compound, space group, case, method, result
Li2CuI3, Cmc21, Te on I's site, "r2SCAN, against HSE06's band edges", acceptor level above the VBM 1.61 eV; distance of the deepest charge transition level from the closer band edge 1.61 eV; acceptor PL peak energy 2.23 eV; classical energy barrier to non-radiative capture at the defect 4.44 eV
tetragonal Al₂PBr₃, No. 122, Si-on-P substitution (Si_P), "r2SCAN, against HSE06's band edges", acceptor level above the VBM 1.61 eV; distance of the deepest charge transition level from the closer band edge 1.61 eV; defect emission peak energy 1.66 eV; classical energy barrier to non-radiative capture at the defect 1.11 eV